compound & case & method & remark & maximum recoil energy of any Si target atom [eV] & maximum recoil energy of any O target atom [eV] & maximum recoil energy of any Cl target atom [eV] \\
\hline
α-quartz SiO2(0001), 9.7 geminal silanols/nm², after OH → Cl exchange of 9.7 per nm² & one impact of a neutral 25 eV Ar atom, incident along the normal, on a line that passes 1.93 Å from Cl 0.7 Å above the top and 0.54 Å from O 1.4 Å below the top, slab at 0 K & r2SCAN molecular dynamics & the total energy wasn't well conserved; one trajectory, not a mean & 2.18 & 8.96 & 1.13 \\